compound  space group  system  method  result
Sc7Pd3H8  P4/mmm  -  r2SCAN  K0 109 GPa
RbBH4  #137  (210) facet  r2SCAN  γ_surf 0.17 J m⁻²
Be2CON2  #31  -  r2SCAN  magnetic moment per atom 0.00 μ_B/atom
NbMnB  #189  -  PBEsol+DMFT at 600 K with a fixed double counting  percentage of magnetic-ion-derived states at the poorer edge of the DMFT gap Eg, reported as 0 if Eg is zero or set by a wide band 0.00 %
Fe3AlC  #166  -  r2SCAN  largest atomic magnetic moment 2.13 μ_B; magnetisation μ0M 0.00 T; magnitude of the spin polarisation of the Fermi-level density of states 0.00 %; energy gain of the FM state over the most stable alternative spin configuration -82 meV per magnetic atom
BeSb2  R-3m  -  r²SCAN+rVV10  magnetic moment per atom 0.00 μ_B/atom
AuSbF2  #63  -  r2SCAN  crystal density 7.16 g cm⁻³; ΔE vs. competing phases 205 meV/atom; cohesion energy 3.39 eV per atom
TiW  #221  -  r2SCAN  volume per atom 15.8 Å³ per atom